Formula  System  Functional  Remark  Result
amorphous Si3N4 with 4.3 NH2 and 4.3 NH per nm²  reaction [C2F3O2]* + Mo(CO)6 → [C2F3O2]Mo(CO)5* + CO at a full inhibitor layer of CF3COOH (bound by CF3COOH + NH2* → C2O2F3* + NH3; 3.4 per nm²), 1.16 nm² cell  optB88-vdW//r2SCAN+rVV10  not checked against measurements; its edge-sharing tetrahedra may be unusually reactive; one patch of a glass that a learned potential made; the slab has a lower form  ΔE‡ relative to the separated reactants 0.62 eV; activation barrier from the adsorbed state 1.41 eV; adsorbed-product state energy with respect to the isolated reactants 0.43 eV; overall energy change of reaction from isolated reactants to isolated products 0.44 eV
SiOCH, modeled as methylated amorphous SiO2 with 2.8 Si-CH3 and 1.4 OH per nm²  reaction C-H* + RuO4 → C-(RuO4·H)* at a full inhibitor layer of butyltrihydroxysilane (bound by Si(nBu)(OH)3 → SiC4H11O3* + H*; 2.8 per nm²), less one molecule per cell,, in-plane cell area 1.45 nm²  optB88-vdW//r2SCAN+rVV10  not checked against measurements; one patch of a glass that a learned potential made; the slab may have a lower form  ΔE‡ relative to the separated reactants 0.50 eV; activation barrier from the adsorbed state 1.33 eV; ΔETS, inhibited minus uninhibited surface, each at its best site -0.19 eV; adsorbed-product state energy with respect to the isolated reactants -1.00 eV
bare W(110)  reaction WCl5 → WCl4* + Cl* at a full inhibitor layer of bis(dimethylamino)dimethylsilane (bound by SiMe2(NMe2)2 → SiC4H12N* + C2H6N*; 1.3 per nm²), less one molecule per cell,, 1.48 nm² cell  r2SCAN+rVV10  not checked against measurements; from a constrained structure, not a true saddle  ΔE‡ relative to the separated reactants -6.44 eV
bare molybdenum(110)  reaction WF6 → WF5* + F*, in-plane cell area 1.12 nm²  rev-vdW-DF2//r2SCAN+rVV10  r2SCAN+rVV10 missed its lab check on barriers; a higher saddle may lie on the way; a lower path may exist  ΔE‡ relative to the separated reactants -1.64 eV
hydrogenated amorphous silicon carbonitride (a-SiCN:H, 39 at.% H, Si36N22C28H54 cell)  reaction Si-N + HCl → Si-Cl + H-N of one molecule with one Si-N bond, a single 1.77 Å bond taken as typical, Si under attack has 1 Si–N and 3 Si–C bonds, leaving N bridges 3 Si with angles of 113° and 119° to the attacked bond  rev-vdW-DF2 on r2SCAN+rVV10 geometries  barely checked against measurements; the glass is a bond-switching model; probably about 0.2 eV too low, to judge by coupled cluster on molecules; the highest of 2 saddles  barrier height ΔE‡ relative to the infinitely separated molecule and glass 0.98 eV; Ea (from the molecule's lowest state next to the bond) 1.38 eV
HfSiO4 glass  reaction Hf-O + H2 → Hf-H + H-O of one molecule with one Hf-O bond, minimum encountered when sampling such bonds  PBE0-D3(BJ) on r2SCAN+rVV10 geometries  barely checked against measurements; a learned potential made the glass; probably about 0.2 eV too low, to judge by coupled cluster on molecules; the search is unsure in glasses with a metal; the attacked bond doesn't fully break  barrier height ΔE‡ relative to the infinitely separated molecule and glass 0.91 eV
hydroxylated bixbyite In2O3(111), with 3.4 bridging OH per nm²  reaction O-H* + MoO2Cl2 → O-MoO2Cl* + HCl (first ligand exchange), 1.78 nm² cell  r2SCAN+rVV10  this method missed its lab check on barriers  ΔETS with reactants at infinite separation as reference -1.30 eV; reverse barrier from the adsorbed products 0.15 eV
bare TiN(100) surface  reaction MoF6 → MoF5* + F* at a full inhibitor layer of bis(dimethylamino)dimethylsilane (bound by SiMe2(NMe2)2 → SiC4H12N* + C2H6N*; 1.1 per nm²), in-plane cell area 1.78 nm²  r2SCAN+rVV10  not checked against measurements; from a constrained structure, not a true saddle; its electronic state is in doubt  ΔE‡ relative to the separated reactants -4.77 eV; activation barrier from the adsorbed state 0.74 eV; ΔETS, inhibited minus uninhibited surface, each at its best site -0.21 eV
amorphous HfO2 with 6.7 OH/nm²  reaction Hf(NMe2)4 → HfC8H24N4(H)* (in which the surface's O-H bond parts, with what it took from the surface in brackets; Hf(NMe2)4 = tetrakis(dimethylamido)hafnium) at a full inhibitor layer of bis(dimethylamino)dimethylsilane (bound by SiMe2(NMe2)2 + H* → SiC4H12N* + C2H7N; 1.7 per nm²), less one molecule per cell,, in-plane cell area 1.19 nm²  HSE06-D3(BJ)//r2SCAN+rVV10  not checked against measurements; one patch of a glass that a learned potential made; other bonds change too  ΔE‡ relative to the separated reactants -1.61 eV; ΔETS, inhibited minus uninhibited surface, each at its best site 0.86 eV; adsorbed-product state energy with respect to the isolated reactants -3.27 eV
amorphous SiBCN with 8 at.% H (Si28B24N54C8H10 model)  reaction B-C + NH3 → B-NH2 + H-C of one molecule with one B-C bond, one typical scissile bond (1.57 Å), attack at B bearing 2 N and 1 C, leaving-group C attached to 2 B and 2 Si at 108°, 113° and 114° to the scissile bond  r2SCAN+rVV10  barely checked against measurements; the glass is a bond-switching model; this glass's gap and easiest reactions may be those of defects; probably about 0.2 eV too low, to judge by coupled cluster on molecules  barrier height ΔE‡ relative to the infinitely separated molecule and glass 1.76 eV; Ea (from the molecule's lowest state next to the bond) 2.08 eV
amorphous TiO2 with 4.1 OH/nm²  reaction Ru(tmm)(CO)3 → Ru(tmm)(CO)2* + CO (Ru(tmm)(CO)3 = tricarbonyl(trimethylenemethane)ruthenium) at a full inhibitor layer of acetylacetone (enol) (bound by Hacac + OH* → C5H7O2* + H2O; 2.0 per nm²), in-plane cell area 1.46 nm²  HSE06-D3(BJ)//r2SCAN+rVV10  not checked against measurements; an unconfirmed saddle; one patch of a glass that a learned potential made  ΔE‡ relative to the separated reactants 1.19 eV; activation barrier from the adsorbed state 2.12 eV; ΔETS, inhibited minus uninhibited surface, each at its best site 0.38 eV
amorphous Al2O3 with 7.2 OH/nm²  reaction [C2H3O2]* + AlMe2(OiPr) → Me* + [C2H3O2]AlMe(OiPr)* (AlMe2(OiPr) = isopropoxodimethylaluminium) at a full inhibitor layer of acetic acid (bound by AcOH + OH* → C2H3O2* + H2O; 5.4 per nm²), less one molecule per cell,, in-plane cell area 1.11 nm²  rev-vdW-DF2//r2SCAN+rVV10  not checked against measurements; an unconfirmed saddle; one patch of a glass that a learned potential made; the reference layer relaxed to a lower form; the slab has a lower form  ΔE‡ relative to the separated reactants 0.56 eV; activation barrier from the adsorbed state 1.95 eV
bare ruthenium(0001)  reaction HfCp(NMe2)3 → C11H22HfN3* + H* (by C-H scission; HfCp(NMe2)3 = (cyclopentadienyl)tris(dimethylamido)hafnium) at a full inhibitor layer of CF3COOH (bound by CF3COOH → C2O2F3* + ½ H2; 6.3 per nm²), in-plane cell area 1.57 nm²  r2SCAN+rVV10  not checked against measurements; from a constrained structure, not a true saddle; the inhibitors move aside, over an unknown barrier  ΔE‡ relative to the separated reactants 3.99 eV; ΔETS, inhibited minus uninhibited surface, each at its best site 7.05 eV
bare cobalt(0001)  reaction Ru(EtCp)2 → Ru(EtCp)* + EtCp* (Ru(EtCp)2 = bis(ethylcyclopentadienyl)ruthenium), in-plane cell area 0.84 nm²  RPBE//r2SCAN+rVV10  r2SCAN+rVV10 missed its lab check on barriers; a higher saddle may lie on the way; crowded by its periodic images  ΔE‡ relative to the separated reactants 2.03 eV
amorphous WO3 with 4.1 OH per nm² (a model of tungsten's native oxide)  reaction O-[C5H13O2Si]* + Hf(NMe2)4 → O-Hf(NMe2)3* + [C5H13O2Si]NMe2 (Hf(NMe2)4 = tetrakis(dimethylamido)hafnium) at a full inhibitor layer of trimethoxy(propyl)silane (bound by Si(nPr)(OMe)3 + H* → SiC5H13O2* + CH4O; 2.0 per nm²), less one molecule per cell,, 1.46 nm² cell  HSE06-D3(BJ)//r2SCAN+rVV10  not checked against measurements; from a constrained structure, not a true saddle; one patch of a glass that a learned potential made  ΔE‡ relative to the separated reactants 0.40 eV; activation barrier from the adsorbed state 1.53 eV
a-SiOₓ (x = 1.5, Si44O66 model)  reaction Si-Si + NH3 → Si-NH2 + H-Si of one molecule with one Si-Si bond, minimum encountered when sampling such bonds  r2SCAN on r2SCAN+rVV10 geometries  barely checked against measurements; the glass is a bond-switching model; probably about 0.2 eV too low, to judge by coupled cluster on molecules  barrier height ΔE‡ relative to the infinitely separated molecule and glass 1.19 eV
amorphous SiOCN with 11 at.% H (Si40O40N18C10H14 model)  reaction Si-N + HCl → Si-Cl + H-N of one molecule with one Si-N bond, attack at Si bearing 2 O and 2 N, one 1.81 Å bond chosen as representative, leaving N attached to 3 Si with its other bonds 106° and 127° from it  rev-vdW-DF2 on r2SCAN+rVV10 geometries  barely checked against measurements; the glass is a bond-switching model; probably about 0.2 eV too low, to judge by coupled cluster on molecules  barrier height ΔE‡ relative to the infinitely separated molecule and glass 1.42 eV; Ea (from the molecule's lowest state next to the bond) 1.42 eV
bare copper(111)  reaction [C2H3O2]* + AlMe3 → Me* + [C2H3O2]AlMe2* (AlMe3 = trimethylaluminium) at a full inhibitor layer of acetic acid (bound by AcOH → C2H3O2* + ½ H2; 6.7 per nm²), less one molecule per cell,, in-plane cell area 1.48 nm²  r2SCAN+rVV10  not checked against measurements  ΔE‡ relative to the separated reactants -0.41 eV; activation barrier from the adsorbed state 0.83 eV; adsorbed-product state energy with respect to the isolated reactants -2.14 eV
a-SiOC (9 at.% C, H-free, Si42C10O64 supercell)  reaction Si-C + H2 → Si-H + H-C of one molecule with one Si-C bond, minimum encountered when sampling such bonds  r2SCAN+rVV10  barely checked against measurements; the glass is a bond-switching model; probably about 0.2 eV too low, to judge by coupled cluster on molecules  barrier height ΔE‡ relative to the infinitely separated molecule and glass 1.45 eV
amorphous Ta2O5 with 4.7 OH/nm²  reaction [C4H9O3P]H* + Ru(EtCp)2 → [C4H9O3P]Ru(EtCp)* + EtCpH (Ru(EtCp)2 = bis(ethylcyclopentadienyl)ruthenium) at a full inhibitor layer of butylphosphonic acid (bound by BuPO3H2 + OH* → PC4H10O3* + H2O; 4.7 per nm²), in-plane cell area 1.27 nm²  HSE06-D3(BJ)//r2SCAN+rVV10  not checked against measurements; from a constrained structure, not a true saddle; one patch of a glass that a learned potential made; the slab has a lower form  ΔE‡ relative to the separated reactants 5.74 eV; activation barrier from the adsorbed state 6.42 eV
Si(100)-(2×1):H with one H per dimer atom  reaction Si-H* + MoCl5 → Si-MoCl4* + HCl at a full inhibitor layer of butylphosphonic acid (bound by BuPO3H2 + H* → PC4H10O3* + H2; 5.1 per nm²), less one molecule per cell,, in-plane cell area 1.18 nm²  HSE06-D3(BJ)//r2SCAN+rVV10  not checked against measurements; a higher saddle may lie on the way; an unconfirmed saddle  ΔE‡ relative to the separated reactants 1.92 eV; ΔETS, inhibited minus uninhibited surface, each at its best site 2.25 eV
amorphous Si44N62H26 (a model of SiN:H at 20 at.% H concentration)  reaction Si-H + NH3 → Si-NH2 + H2 of one molecule with one Si-H bond, for a single 1.48 Å bond chosen for its low-energy transition state, bond lengths at the attacked atom Si–H 1.48 Å and Si–N 1.78, 1.81 and 1.82 Å, departing H bound to 1 Si  r2SCAN on r2SCAN+rVV10 geometries  barely checked against measurements; the glass is a bond-switching model; probably about 0.2 eV too low, to judge by coupled cluster on molecules  barrier height ΔE‡ relative to the infinitely separated molecule and glass 1.07 eV; Ea (from the molecule's lowest state next to the bond) 1.48 eV
Si27C18O45H54 supercell representing low-k OSG (SiCOH) with 2 terminal methyls per 3 Si  reaction Si-CH3 + CH3OH → Si-OCH3 + CH4 of one molecule with one Si-CH3 bond, site-averaged over 3 representative bonds  r2SCAN+rVV10  barely checked against measurements; the glass is a bond-switching model; probably about 0.2 eV too low, to judge by coupled cluster on molecules  barrier height ΔE‡ relative to the infinitely separated molecule and glass 1.74 eV; Ea (from the molecule's lowest state next to the bond) 2.07 eV
bare platinum(111)  reaction Ru(tmm)(CO)3 → C7H5O3Ru* + H* (by C-H scission; Ru(tmm)(CO)3 = tricarbonyl(trimethylenemethane)ruthenium) at a full inhibitor layer of (dimethylamino)trimethylsilane (bound by SiMe3(NMe2) → SiC5H14N* + ½ H2; 1.8 per nm²), in-plane cell area 1.67 nm²  r2SCAN+rVV10  not checked against measurements; the inhibitors move aside, over an unknown barrier  ΔE‡ relative to the separated reactants 0.73 eV; activation barrier from the adsorbed state 1.27 eV; ΔETS, inhibited minus uninhibited surface, each at its best site 3.76 eV
borosilicate glass with four B to 15 Si (modelled as Si30B8O72)  reaction Si-O + HF → Si-F + H-O of one molecule with one Si-O bond, at one 1.63 Å bond picked for a low transition state, with the attacked Si bonded to 4 O, and the leaving O to 2 Si at an angle of 133° to the bond  PBE0-D3(BJ) on r2SCAN+rVV10 geometries  barely checked against measurements; the glass is a bond-switching model; probably about 0.2 eV too low, to judge by coupled cluster on molecules  barrier height ΔE‡ relative to the infinitely separated molecule and glass 0.70 eV; Ea (from the molecule's lowest state next to the bond) 1.15 eV
hydrogenated amorphous silicon carbonitride (a-SiCN:H, 21 at.% H, Si46N32C26H28 cell)  reaction Si-C + H2O → Si-OH + H-C of one molecule with one Si-C bond, for one representative 1.9 Å Si–C bond, attacked Si coordinated by 2 N and 2 C, leaving C by 2 H and 2 Si, at 107°, 110° and 112° to the breaking bond  r2SCAN on r2SCAN+rVV10 geometries  barely checked against measurements; the glass is a bond-switching model; this glass's gap and easiest reactions may be those of defects; probably about 0.2 eV too low, to judge by coupled cluster on molecules  barrier height ΔE‡ relative to the infinitely separated molecule and glass 2.56 eV